DFT results

crystal  symmetry  case  functional  remark  result
non-crystalline Al₂O₃ carrying 7.2 OH per nm² of surface  -  surface Al atom (bonded to 5 O; 3.2 Å below the surface's top heavy atom; one of 3 alike)  r²SCAN on r²SCAN+rVV10 geometries  one small patch, and a learned potential made the glass; the surface is metastable, as it has a lower form  net Bader charge of the aluminum atom in the ground state 2.49 e; Bader charge on Al in the core-hole state, including the charge of the hole 2.94 e; full span of initial-state Al 2p3/2 XPS shifts within the set of like atoms (highest − lowest) 0.17 eV
H₂Se on Ir(111) bearing a (2×2) quarter layer of O at fcc sites  -  coverage 0.98 per nm², intact  vdW-DF2  not checked against measurements  adsorption energy, negative when adsorption is favourable -0.91 eV
WSi₂ (tungsten disilicide)  I4/mmm, #139  C11b structure, in shear on (011) along [100], other stresses relaxed  r²SCAN  past the first instability in r2SCAN  volume strain εV under 17.5% applied shear strain 3.3 %; volume strain εV under 19.2% applied shear strain 4.2 %; volume strain εV under 21% applied shear strain 5.2 %
separation of gas-phase Ni(C₂H₄) into neutral Ni and C₂H₄ fragments  -  -  CCSD(T)//ωB97X-D3(BJ)  not checked against measurements; some of this molecule's thresholds have a large triples correction  energy required to break the bond at T = 0 K 1.63 eV
complex of one oxygen vacancy and 2 hydrogen atoms near the a-Al₂O₃/a-SiO₂ interface  -  0.6 Å into the amorphous Al2O3 from interface 1  HISS  one site in one model; not checked against measurements  total detachment energy of 2 H to free atoms at unchanged charge state 0 5.02 eV; energy required to remove 2 H as free atoms, with EF at the CBM of amorphous Al₂O₃ 5.02 eV
tetragonal (P42/nmc) HfO2 with C on 6.25% of the cation sites  -  stress-free, one quasi-random Hf30C2O64 cell  r²SCAN  not checked against measurements; the tetragonal cell is distorted, and is tetragonal only on average  calculated energy band gap (counting any defect levels) 4.6 eV
CoCl₂ (10-14) surface  -  reaction Co* + 2 Cl* + 2 CH3CN(g) → Co vacancy + CoCl2(CH3CN)2(g) at a top Co atom (originally bonded to 5 Cl), 1.49 nm² cell  ωB97M-V//r²SCAN+rVV10  not checked against measurements  total reaction energy per atom removed 1.51 eV
Rh₂Si  Pnma, #62  single Rh self-diffusion hop by the vacancy mechanism, 2.81 Å jump with fractional vector 0.32, -0.5, 0.14, from the 4c Rh site whose nearest neighbor is Si at 2.39 Å to an equivalent one  RPBE + a wind-force scattering model  the same calculation in r2SCAN missed its lab check; its sign is often wrong in transition metals  wind effective charge–resistivity product K for current along the hop direction (negative if the atom is pushed with the electrons) -169 μΩ-cm
Si substituting for Mo at the coincidence interface of tetragonal MoSi2(110) with N-terminated wurtzite AlN(000-1)  -  one antisite atom per 0.71 nm², matched at 4:9 surface cells, rotated by 0.1°, AlN strained by -2.8% and -3.1%  RPBE  the same calculation in r2SCAN missed its lab check; an idealized interface, with no sites tried inside the AlN; the conductor would break within itself first; the fracture surfaces are metastable  Rice–Wang ΔW_sep per antisite atom (MoSi₂ fracture surface, < 0 embrittling) -1.85 eV
the Y adatom on Y-terminated C15 Al2Y(100)  -  ideal cut, lowest-energy termination  GGA-PBEsol  the same calculation in r2SCAN missed its lab check on pure metals' adatoms; its lowest form is Y on Al's site plus Al adatom; this ideal face wouldn't be stable in equilibrium  hopping barrier in the slower of two perpendicular in-plane directions 1.36 eV; activation energy of diffusion, formation plus migration (along the slower of two perpendicular surface axes, stoichiometric crystal at 300 °C) 1.81 eV; migration barrier counted from the lowest metastable state on its path (along the slower of two perpendicular surface axes) 0.94 eV; E_mig along the faster of two orthogonal surface directions 0.72 eV; activation energy of diffusion, formation plus migration (along the faster of two perpendicular surface axes, stoichiometric crystal at 300 °C) 1.17 eV; migration barrier counted from the lowest metastable state on its path (along the faster of two perpendicular surface axes) 0.30 eV
Si(001)-(2×1):H with one C atom in the nearest like top-layer position not directly bonded to the reaction site, which is itself not part of the H coverage  -  reaction SiHCl3(g) → SiHCl2* + Cl* (dissociative adsorption) at the two atoms of one dimer (bare Si and bare Si), 2.36 nm² cell  r²SCAN+rVV10  not checked against measurements  energy of adsorption before reaction, with negative values for bound states -0.43 eV; E_rxn (product vs. separated reactants) -2.45 eV
gas-phase dissociation Me2O⁺ → OCH3 + CH3⁺  -  parent molecule: dimethyl ether  ωB97M-V//ωB97X-D3(BJ)  not checked against measurements  0 K dissociation energy 3.49 eV
InGaZnO₄ (amorphous, low density, 4.75 g/cm³)  -  O atom (bonded to 1 In and 2 Zn; 2.23 Å from the defect) at an O vacancy holding one H (charge -1; as H on metal; the missing O was bonded to 1 Ga and 3 Zn; nearest metals Ga at 1.7 Å, Zn at 1.8 Å, Zn at 2.1 Å, Ga at 3.7 Å and In at 3.7 Å)  r²SCAN  not checked against measurements; a learned potential made the glass; it may ionize in a larger cell; metals trap two of the electrons, and in HSE06 such forms are almost never as stable as charge +1; without the cell's charged background, about 0.2 eV higher per unit of positive charge; with the core hole its sign may differ  initial-state O 1s core-level shift (CLS) from the mean O binding energy in the defect-free film -0.02 eV; initial-state chemical shift of the O 1s XPS binding energy from the same atom's defect-free value -0.03 eV
NiAs-type nickel bismuthide  P6₃/mmc, #194  -  r²SCAN  not checked against measurements  dimensionless electron–phonon coupling λel-ph 0.353; transport e-ph coupling strength in the a direction, λtr,a 0.369; transport EPC constant λtr (c axis) 0.394; ω_log 11.4 meV
polar orthorhombic (Pca21) Hf0.5Zr0.5O2 with Sr on 6.25% of the cation sites and compensating vacancies on 3.12% of the O sites  -  stress-free, one quasi-random Hf15Zr15Sr2O62 cell, uniform polarization reversal with oxygen crossing the cation planes, through Pbcm  r²SCAN+rVV10  -  volume per cation at the transition state 33.45 Å3; calculated energy band gap (at the transition state) 4.0 eV
S-site As in free-standing 1T-SnS₂ single layer  -  -  r²SCAN+rVV10+SOC  such values missed their lab check  (+/−) defect level above the top of the valence band 0.93 eV; (+/−) defect level below the bottom of the conduction band 1.03 eV; defect level ε(+1/-1) with respect to the vacuum level -6.18 eV
interstitial H in amorphous Ga2O3  -  180-atom sample no. 8  HSE  a learned potential made the glass; the activation energy is too high, to judge by measurements  long-range diffusion barrier relative to the most stable site, q = +1 1.29 eV
β-Si₃N₄(0001) with 6.0 × 10¹⁴ cm⁻² OH and 6.0 × 10¹⁴ cm⁻² NH  -  reaction O-H* + Hf(NMe2)4 → O-Hf(NMe2)3* + HNMe2 (Hf(NMe2)4 = tetrakis(dimethylamido)hafnium) at a full inhibitor layer of bis(dimethylamino)dimethylsilane (bound by SiMe2(NMe2)2 + H* → SiC4H12N* + C2H7N; 2.0 per nm²), 1.50 nm² cell, gas at 10 Pa  transition-state theory on r²SCAN+rVV10  not checked against measurements; a higher saddle may lie on the way; from a constrained structure, not a true saddle; the separated products may be too high; the slab has a lower form; with estimated vibrations  log10 of the net rate per site in s⁻¹ at 150 °C, for this reaction in the absence of competing ones -22.9; log10 of the net rate per site in s⁻¹ at 250 °C, for this reaction in the absence of competing ones -19.1; log10 of the net rate per site in s⁻¹ at 350 °C, for this reaction in the absence of competing ones -16.5
(2×1)-reconstructed Si₀.₅Ge₀.₅(100) with each dimer atom capped by one H  -  reaction Si-H* + Hf(NMe2)4 → Si-Hf(NMe2)3* + HNMe2 (Hf(NMe2)4 = tetrakis(dimethylamido)hafnium), 1.22 nm² cell  rev-vdW-DF2//r²SCAN+rVV10  r2SCAN+rVV10 missed its lab check on barriers; a lower path may exist; one random arrangement of the alloy  activation barrier from the adsorbed state 0.50 eV; transition-state energy referenced to the reactants at infinite separation -0.13 eV
Ti(N(CH3)2)2Cp(NH) adsorbed on N/Ti-terminated TiN(100)  -  -  r²SCAN+rVV10//rev-vdW-DF2  the same calculation in rev-vdW-DF2 missed its lab check; some starts fell apart, so it may be short-lived  formation energy w.r.t. Ti(s) + CH₄(g) + NH₃(g) + H₂(g) 6.00 eV
[WO₄]²⁻(aq) + HF(aq) ⇌ [WO₃F(OH)]²⁻(aq)  -  -  LC-ωPBE-D3(BJ)/SMD//B3LYP-D4 with no outer waters  not checked against measurements, and ωB97M-V/SMD's mean absolute error on binding constants is 8.1 log units  base-10 logarithm of the equilibrium constant at 25 °C 4.6
nitrogen substituting for oxygen in amorphous indium gallium zinc oxide (In:Ga:Zn = 3:1:1)  -  at an O site originally bonded to In at 2.06 Å, In at 2.06 Å, In at 2.17 Å  HSE  a learned potential made the glass; not checked against measurements, and a related check on crystals missed; one site in one model  (+/−) defect level above the top of the valence band 1.70 eV
InGaZnO4 (R3m) with Si on 6.25% of the Ga sites (7.7×10²⁰ cm⁻³)  -  crystal with Ga and Zn in separate layers, periodic array of neutral dopants, at the undoped r2SCAN lattice, no spin-orbit coupling  TASK on r²SCAN geometries  the same calculation in HSE06 missed its lab check  Fermi energy referenced to the VBM 3.571 eV; doping-induced increase in optical bandgap 0.903 eV; optical effective mass of electrons m*_opt 0.401 m₀; plasma energy Ep without background dielectric screening 1.62 eV
Si (silicon)  -  Re_Si, charge 0, spin 1/2, about D2d symmetry, nucleus: Si with 4 Si at 2.35 to 2.37 Å, 3.86 Å from the atom with the most spin, mean of 4 alike  r²SCAN on HSE06 geometries  a mean over unlike nuclei or directions  local spin population from Voronoi analysis 0.009 electrons
gas-phase reaction HfCp2Cl2 + cyclo[NHSiH2NHSiH2] → Hf(NHSiH2NHSiH2Cl)Cp2Cl  -  second reactant: a molecular model of a silazane ring of two Si; surface modeled: silicon nitride  ωB97X-D3(BJ)  a structure keeps a stray imaginary mode  d(Si–N) of the reacting bond in the second reactant 1.73 Å; Mayer bond order of the reacting Si-N bond in the second reactant 1.05; q(Si) (Hirshfeld, reacting atom of reactant 2) 0.42 e
silanol-terminated alpha-quartz SiO₂(0001) (9.7 OH nm⁻², all geminal)  -  ordered monolayer of the aminosilane C16H21NSi (O-H* + R-SiMe2(NMe2) → O-SiMe2R* + HNMe2, R = biphenyl-4-yl), 1.95 molecules per nm², 2 per cell  r²SCAN+rVV10 on rev-vdW-DF2 geometries  not checked against measurements  energy change per molecule on reaction of the gas with the uncoated surface (negative if energy is released) -1.27 eV
an O vacancy in amorphous In-Ga-Zn oxide (In:Ga:Zn = 1:1:2)  -  162-atom sample no. 2, Fermi level at the conduction band minimum, against ½O2  HSE  a learned potential made the glass; not checked against measurements  formation plus migration energy for long-range diffusion, from the lowest-energy site, charge state +2 3.60 eV
TaSi₂ (tantalum disilicide)  P6₂22, #180  silicon vacancy diffusion, self-diffusion  RPBE on r²SCAN geometries  not checked against measurements; activation energies built on it missed their lab check  Em in the (001) plane 0.67 eV; upper bound on the 3D migration barrier 0.80 eV
anatase (titanium dioxide)  -  Pdᵢ, in the growth that favours it most, with chemical potentials relative to the elements of 0 eV for Pd  r²SCAN with HSE06 band edges  a lower state may be missing; an unsure finite-size correction; not checked against measurements  ΔEf(q = +4) with the Fermi energy at the VBM -5.89 eV
bare Ru(0001) surface  -  reaction Ru(tmm)(CO)3 → Ru(tmm)(CO)2* + CO* (Ru(tmm)(CO)3 = tricarbonyl(trimethylenemethane)ruthenium) at a full inhibitor layer of N,N-dimethylaniline (bound by PhNMe2 → C8H10N* + ½ H2; 1.9 per nm²), less one molecule per cell,, 1.57 nm² cell  optB88-vdW//r²SCAN+rVV10  not checked against measurements  transition-state energy referenced to the reactants at infinite separation -3.47 eV; transition-state destabilization by the inhibitor (positive if raised), inhibited minus uninhibited surface at their respective best sites -0.32 eV; reaction energy from the separated reactants to the adsorbed products -3.64 eV
rutile GeO2  P42/mnm  F on O's site next to a vacancy of Ge, charge -2, spin 1/2, about Cs symmetry, nucleus: O with 2 Ge at 1.77 to 1.78 Å, 2.79 Å from the atom with the most spin, mean of 2 alike  HSE  -  smallest-magnitude principal value of the ¹⁷O hyperfine tensor -3.54 MHz; ¹⁷O A-tensor eigenvalue of intermediate magnitude -3.64 MHz; ¹⁷O A-tensor eigenvalue of largest magnitude -13.2 MHz; A_iso^core(¹⁷O) 2.36 MHz
gas-phase reaction BiMe2(NEtMe) → BiMe2 + NEtMe  -  -  r²SCAN-D4//PBE0-D3(BJ)  not checked against measurements  BDE at 298 K 158.3 kJ/mol